DFT results

When a Pb<sub>4</sub>CdTe<sub>5</sub>(110) slab (#87) (14.2 Å thick film) is calculated with DFT-r2SCAN, the IP is 4.67 eV.

We ran DFT-r2SCAN on a SnO<sub>2</sub>(110) slab (#122) (10.3 Å thick film) and found that its IP is 8.18 eV. As measured, SnO2 (P42/mnm) has an ionisation energy of 8.6 eV.

When the (010) surface of GeSe2O6 (P21/c) (7.0 Å film) is calculated with DFT-PBE, the IP is 7.45 eV.

When a hexagonal-diamond Ge(10-11) slab (10.7-Å-thick slab passivated with hydrogen) is calculated with WC, the IP is 4.29 eV.

When a fluorite CdF<sub>2</sub>(110) slab (9.4 Å thick film) is calculated with optB86b-vdW, the IP is 7.37 eV. Measurements on CdF2 (Fm-3m) find an ionisation energy of 11.7 eV (photoemission threshold, Ar-sputtered and annealed surface, UPS).

We ran rev-vdW-DF2 on a nanosheet of Hf<sub>3</sub>ZrSe<sub>8</sub> (#12) (number of layers: 2) and found that its IP is 5.71 eV.

When a nanosheet of BiSbSe<sub>3</sub> (#160) (number of layers: 2) is calculated with DFT (LDA), the IP is 5.51 eV.

We ran DFT-PBE on a CuBiOTe(100) slab (#129) (8.1 Å thick film) and found that its IP is 3.85 eV.

We ran DFT-PBEsol on a slab cut parallel to the (11-20) plane of MgZnO<sub>2</sub> (~8 Å slab cut parallel to {110} of the cubic parent structure, with Ni occupying the outermost Mg sites) and found that its IP is 5.17 eV.

When a La<sub>4</sub>Y<sub>2</sub>O<sub>9</sub>(001) slab (#12) (8.8 Å thick film) is calculated with WC, the IP is 4.80 eV.

We ran PW91 on a nanosheet of MoPBr (remark: doubtful) and found that its IP is 3.53 eV.

When the (001) surface of galena (PbS) (9.0 Å thick film) is calculated with WC, the IP is 4.47 eV. Experiment gives PbS (Fm-3m) an ionisation energy of 5 eV (photoemission threshold).

We ran DFT-HSE06 on a Ga<sub>3</sub>As<sub>2</sub>Sb(100) slab (#119) (4.1 Å thick film) and found that its IP is 5.22 eV.

We ran HSE06@PBE on a nanosheet of Ga<sub>4</sub>Se<sub>3</sub>S and found that its IP is 6.43 eV.

When an In<sub>2</sub>Ga<sub>3</sub>Sb<sub>5</sub>(100) slab (#44) (8.9 Å thick film) is calculated with DFT-HSE06, the IP is 4.97 eV.

We ran RPBE on the (100) surface of LaCuOS (P4/nmm) (8.0 Å film) and found that its IP is 3.85 eV.

We ran DFT-PBEsol on the (10-10) surface of MgCd2O3 (P-3m1) (5.6 Å film) and found that its IP is 5.67 eV.

We ran HSE06@PBE on an anti-CdCl2-type Cs<sub>2</sub>O(11-20) slab (10.3 Å thick film) and found that its IP is 3.31 eV.

When a CdZnTe<sub>2</sub>(11-20) slab (#156) (6.6 Å thick film) is calculated with DFT-r2SCAN, the IP is 5.71 eV.

When a nanosheet of alpha-SnO (number of layers: 3) is calculated with PBE+D3(BJ), the IP is 4.27 eV. Experimentally, SnO (P4/nmm) has an ionisation energy of 4.65 eV (film, p-type, measured in air, photoelectron spectroscopy in air).

We ran PBEsol+D3 on a rutile MgF<sub>2</sub>(100) slab (9.4 Å thick film) and found that its IP is 9.23 eV.

We ran PBE+D3 on a freestanding sheet of BaSnF4 and found that its IP is 5.44 eV.

We ran DFT-HSE06 on a slab cut parallel to the (110) plane of AlAs (thickness ≈ 14 Å, Sb substituted for the outermost As) and found that its IP is 5.20 eV.

We ran HSE06@PBE on a nanosheet of Bi<sub>2</sub>InSbTe<sub>3</sub>Se<sub>3</sub> (#8) (number of layers: 2) and found that its IP is 5.38 eV.